Calculated properties

formula; symmetry; case; method; calculated energy gap [eV]; observed
TiNiSi4; Amm2; at 4 GPa; DFT-PBE; 0.00; -
ScSb3Se3Te3; #8; at 2 gigapascals; DFT (LDA); 0.40; -
tin diselenide; -; isolated sheet, ε_biax = +2% in plane; PBEsol+D3(BJ); 0.79; -
gallium nitride; -; -; DFT (LDA); 2.20; band gap = 3.5 eV (hexagonal, 0 K)
Ti5Al2C3 MAX phase; -; biaxially strained by -1.5% in the (0001) plane; DFT-PBEsol; 0.00; -
Lu2GaScO6; #187; -; HSE03; 4.54; -
Li2TaNbO6; P4/mmm; -; HSE06@PBE; 3.43; -
ordered Al0.5In0.5GaO3; #146; constrained to the ScInGa2O6 lattice; hybrid DFT (HSE06); 3.70; -